With GGA-PBEsol, we obtain for CaB<sub>2</sub>GeO<sub>6</sub> (R-3, No. 148) a bulk modulus K of 137 GPa.